{"formula": "rhombohedral BiAlO3", "sg": "R3c", "xc": "r2SCAN", "remark": "without LO-TO splitting", "maximum zone-center phonon frequency (no LO-TO splitting) [cm^-1]": 743}
{"formula": "Zr3GeO8", "sg": "I-42m", "xc": "HSE06", "remark": "without LO-TO splitting", "maximum zone-center phonon frequency (no LO-TO splitting) [cm^-1]": 777}
{"formula": "Ca3BN3", "sg": "P4/mmm", "xc": "r2SCAN", "remark": "without LO-TO splitting", "maximum zone-center phonon frequency (no LO-TO splitting) [cm^-1]": 1723}
{"formula": "MnWO4", "sg": "P2/c", "xc": "r2SCAN+U", "remark": "without LO-TO splitting", "maximum zone-center phonon frequency (no LO-TO splitting) [cm^-1]": 872, "experimental value": "highest zone-centre phonon 885 cm⁻¹ (Raman and IR spectroscopy)"}
{"formula": "weberite-type Ho3TaO7", "xc": "r2SCAN", "remark": "without LO-TO splitting", "maximum zone-center phonon frequency (no LO-TO splitting) [cm^-1]": 898}